Calculated properties

compound  symmetry  system  functional  remark  result
WFeB  Pnma  single aluminum impurity atom  DFT-r2SCAN  it replaces Fe; with a chemical potential of 0.0 eV for the replaced atom  solution energy relative to the elemental solute 0.39 eV
KPt2S3  R-3m  V_{K}  r2SCAN with HSE06 band edges  further charges may be stable  unpaired electron number in the q = 0 state 1; unpaired electron number in the q = -1 state 0.00
Sc4MgRh5  P4/mmm  (101) facet, terminated by ScRh over ScRh and MgRh  DFT-r2SCAN  -  specific surface energy 2.2 J/m2
Al4(P2S6)3  C2  P vacancy, site 4c at 0.19 0.19 0.17  r2SCAN+rVV10 with HSE06 band edges  further charges may be stable  unpaired electron number in the q = +1 state 0.00; unpaired electron number in the q = 0 state 1; unpaired electron number in the q = -1 state 0.00
CaBi2O4  C2/m  Bi_{Ca}  DFT-HSE06  -  transition level (3+/+) above Ev 1.11 eV; transition level (3+/+) below Ec 1.81 eV
Mg2HgZnSe4  I-42m  Li on Zn's site  DD-RSH-CAM  -  transition level (+/−) above Ev 0.87 eV; transition level (+/−) below Ec 1.89 eV
CoSn-type iron monostannide  -  single copper impurity atom  DFT-r2SCAN  it replaces Fe  ΔH_sol at saturation 0.32 eV; ΔV 1.8 Å³ per solute atom
Bi2Te2Se0.267S0.733  R-3m  statistically disordered mixed crystal  DFT-HSE06  -  computed bandgap bowing coefficient b 0.09 eV
BP0.375N0.625  P63/mmc  statistically disordered mixed crystal  r2SCAN+rVV10  The cell didn't keep the structure that is given, since its atoms moved up to 1.5 Å from their sites, the atoms of one kind of site moved 0.48 Å together and it was strained by 20%, so its values are those of a distorted form  enthalpy of formation -0.7 eV/atom
Cu10Te4S13  Cm  Sb_{Te}, Wyckoff site 2a, x = 0.21, y = 0, z = 0.53  DD-RSH-CAM  -  acceptor level (0/−) above Ev 0.52 eV; acceptor level (0/−) below Ec 0.96 eV
β-gallium oxide  C2/m  nearest-neighbor Li_{Ga}–Ca_{Ga} pair  DFT-r2SCAN  -  ΔE relative to the closest pair (lowest found, q = -3, d = 4.47 Å) -0.09 eV
Fr2BeH4  Pnma  neutral Be vacancy, Be-rich  DFT-r2SCAN  -  ΔM_net 0.0 μB
ZnAl2S4  Fd-3m  F on S's site, in the growth that favours it most  r2SCAN with HSE06 band edges  further charges may be stable  formation energy at the VBM for charge state +1 -0.81 eV; formation energy at the VBM for charge state 0 2.46 eV; formation energy at the VBM for charge state -1 5.68 eV
Y2CrS4  Pca21  (010) facet, terminated by S (out of YCrS3) over YCrS2 (out of YCrS3) and Y, from the bulk band edges  DFT-HSE06  -  ionization energy 5.6 eV
Sc6CoSb2  P-62m  (0001) facet, terminated by Sc3Sb2 over Sc3Co and, on the other side, terminated by Sc3Co over Sc3Sb2  DFT-r2SCAN  -  mean specific surface energy 1.27 J/m2; mean surface stress (fxx + fyy)/2 (tension positive) 0.5 N/m
Bi1.8Lu0.2Sn2O7  Fd-3m  statistically disordered mixed crystal  DFT-HSE06  The cell didn't keep the structure that is given, since the atoms of one kind of site moved 0.35 Å together, so its values are those of a distorted form  computed E_gap with SO coupling 3.59 eV; computed min. direct gap 4.42 eV
ZrOTe  P4/nmm  O on Te's site, in the growth that favours it most  r2SCAN+rVV10 with HSE06 band edges  -  formation energy at the VBM for charge state 0 1.89 eV
NaY(PO4)F  C2/m  H_{i}  r2SCAN with HSE06 band edges  -  transition level (+/−) above Ev 4.74 eV; transition level (+/−) below Ec 2.78 eV
HP2-SiS2  P21/c  B on Si's site, site 4e at 0.06 0.14 0.34  r2SCAN with HSE06 band edges  further charges may be stable  acceptor level (0/−) above Ev 1.16 eV; acceptor level (0/−) below Ec 2.70 eV
BaNi9P5  P63/mmc  (10-11) facet, terminated by Ni over 2 Ni  DFT-r2SCAN  -  work function 4.3 eV
BaZnAl  Cmcm  (010) surface, ending in Ba over Zn  r2SCAN+rVV10  -  specific surface energy 0.2 J/m2
barium zinc fluoride  Cmc21  (100) facet, terminated by BaZnF4 over BaZnF4  DFT-r2SCAN  -  position of filled surface states above the valence band edge 0.30 eV; isotropic part of the surface stress tensor (positive for tension) 0.8 N/m
Li2ZnSiO4  Pmn21  (110) surface, ending in Zn over O, from the bulk band edges  DFT-r2SCAN  -  CBM depth below vacuum 1.7 eV
AgSnO(AsO4)  C2/c  dysprosium atom occupying a silver lattice site  DFT-HSE06  further charges may be stable; 4f levels left out  double donor level (2+/+) above Ev 2.13 eV; double donor level (2+/+) below Ec 0.17 eV; donor level (+/0) above Ev 2.25 eV; donor level (+/0) below Ec 0.04 eV